rhombohedral C₂CuInO₆ (space group R-3) / SevenNet-l3i5 (machine-learned potential) / c11 162.8 GPa / c12 108.7 GPa / c13 59.51 GPa / c33 101.1 GPa / c44 -8.72 GPa
orthorhombic MnNa₂O₄Si (space group Pmn2₁) / r2SCAN / magnetization M 0.6 μB/atom
hexagonal Co₂GeNi₂Si (space group P-6m2), at 8 GPa / PBE / near-Fermi-level density of states (DOS, window half-width ≈ 0.2 eV) 0.704 states/eV per atom
hexagonal GeNi₃OS₄ (space group P-6m2) / LAK / near-Fermi-level density of states (DOS, window half-width ≈ 0.2 eV) 0.565 states/eV per atom
MgCd2ZnS4 (space group P3m1) / HSE06@PBE / calculated bandgap 2.7 eV
orthorhombic GaIn₂S₃ (space group Immm) / r2SCAN / near-Fermi-level density of states (DOS, window half-width ≈ 0.2 eV) 0.273 states/eV per atom
hexagonal CuRh (space group P-6m2) / LDA / magnetization M 0.0 μB/atom
monoclinic GeO₆SiZr (space group P2) / PET-OMat-S (machine-learned potential) / average volume per atom 19 Å³ per atom
NbWO4 (space group Cmmm), +1.5% uniaxial strain along [100] / PBE / near-Fermi-level density of states (DOS, window half-width ≈ 0.2 eV) 0.482 states/eV per atom
trigonal CaGeMoO₆ (space group P312) / PBE / c33 113.2 GPa / c44 36.82 GPa / Poisson's ratio from the Hill-averaged bulk and shear moduli 0.315 / polycrystalline longitudinal sound velocity 6.056 km/s / aggregate shear-wave velocity V_S 3.147 km/s / θ_D from the mean sound velocity 448.8 K
monoclinic CSi₇ (space group C2/m), +0.75% biaxial strain in the (001) plane / Tersoff (force field) / average volume per atom 17 Å³ per atom
rhombohedral ordered Sn₀.₂₅Ge₀.₇₅Te (space group R-3m), +0.8% biaxial strain in the (10-10) plane / PBEsol / length of lattice vector a 4.229 Å / lattice constant c 42.03 Å / crystallographic density D_x 6.441 g/cm³ / mean nearest-neighbor separation 2.986 Å / shortest Ge–neighbor distance in the first coordination shell 2.965 Å / longest Ge bond length in the first coordination shell 2.979 Å
TiNbMo2 (space group Imm2), -1.6% uniaxial strain along [100] / r2SCAN / longest Ti bond length in the first coordination shell 3.198 Å / mean transverse strain ε_trans 0.496 %
MnPtNi2 (space group Cmmm) / LDA (remark: not the ground state) / near-Fermi-level density of states (DOS, window half-width ≈ 0.2 eV) 1.001 states/eV per atom / average v_F 2.947 10⁵ m/s / near-E_F spin polarization 0.49 % / largest local spin magnetic moment μ_spin 3.358 μ_B
alpha-GaN, +1% uniaxial strain along [11-20] / Tersoff (force field) / frequency of the lowest Γ-point optical mode (negative values denote imaginary frequencies) 152.6 cm⁻¹
orthorhombic MoW₅ (space group Cmmm) / rSCAN / near-Fermi-level density of states (DOS, window half-width ≈ 0.2 eV) 0.443 states/eV per atom